When CaZnAg4 in F-43m is calculated with rSCAN, the ΔE$_f$ is -0.1 eV atom⁻¹. When TiAuAl in F-43m is calculated with DFT (PBEsol), the ΔE$_f$ is -0.5 eV atom⁻¹.